First-principles data

DFT-r2SCAN gives RuTa₂W₂ in I4/mmm an ε2 at 0.5 eV excluding the intraband (Drude) term of 77, an ε2 at 0.75 eV excluding the intraband (Drude) term of 46, an ε2 at 1 eV excluding the intraband (Drude) term of 28, an ε2 at 1.25 eV excluding the intraband (Drude) term of 34, an ε2 at 1.5 eV excluding the intraband (Drude) term of 34 and an ε2 at 2 eV excluding the intraband (Drude) term of 30. DFT-r2SCAN predicts that MnPtZn₂ in Fm-3m has an ε2 at 0.5 eV excluding the intraband (Drude) term of 27, an ε2 at 0.75 eV excluding the intraband (Drude) term of 18, an ε2 at 1 eV excluding the intraband (Drude) term of 8.4, an ε2 at 1.25 eV excluding the intraband (Drude) term of 8.0, an ε2 at 1.5 eV excluding the intraband (Drude) term of 8.6 and an ε2 at 2 eV excluding the intraband (Drude) term of 9.6.